With RPBE, we obtain for a freestanding sheet of zirconium tin sulfide (ZrSnS4) an electron affinity of 6.16 eV.

With rev-vdW-DF2, we obtain for ScGe2SbSe5 (space group P3m1) (remark: doubtful) an electron effective mass of 0.58 electron masses.

Calculations on a neutral Se-on-Sb antisite (site 3 of 3) in BiSb3Se2Te4 (space group Cm) (30-atom cell, from the pure elements) with revPBE+D3(BJ) (remark: doubtful: it includes the strain energy of another functional's geometry) yield a formation energy of 1.28 eV.

Calculations on neutral v(P) (site 2 of 3) in Al4P3As (space group #160) (32-atom supercell) with DFT (PBE) yield a mean outward shift of the defect site's first shell of neighbours of -0.127 Å and a largest shift of a host atom of 0.356 Å.